CoPdS2 (P-6m2) was studied in r2SCAN, where its volumetric mass density equals 6.192 g/cm³, its ⟨d_NN⟩ equals 2.256 angstrom, its lattice parameter a equals 3.138 angstrom, its lattice constant c equals 7.217 angstrom and its ⟨d_NN⟩ (Co site, 6-fold coordination) equals 2.250 angstrom.